Calculated properties

HSE run on C₃NH₅Br, I_Br in a sheet, substitution level 1/4 (remark: doubtful) finished: VBM depth below vacuum = 7.15 eV
GGA-PBEsol run on (100) AlGa₂In₂As₅ surface (I4̄m2), t_film = 8.2 Å finished: VBM depth below vacuum = 4.96 eV
r²SCAN run on (100) Sn₃O₄ surface (Pbam), t_film = 10.9 Å finished: VBM depth below vacuum = 5.42 eV
HSE run on (112̄0) corundum-type V₂O₃ surface, t_film = 7.2 Å (remark: doubtful: the result may owe much to the strain of another method's geometry) finished: VBM depth below vacuum = 5.12 eV
HSE06+D3 run on GeGaSbSe (P3m1), sheet, layer count 2 (remark: doubtful) finished: VBM depth below vacuum = 5.28 eV
GGA-PBEsol run on (110) Zn₂MgTe₃ surface (C222₁), t_film = 11.8 Å finished: VBM depth below vacuum = 5.55 eV
GGA-PBEsol run on (100) Tl₄HgS₂ surface (P1̄), t_film = 3.9 Å finished: VBM depth below vacuum = 4.41 eV
GGA-PBEsol run on (110) SnPb₄Te₅ surface (I4/mmm), t_film = 9.6 Å finished: VBM depth below vacuum = 4.39 eV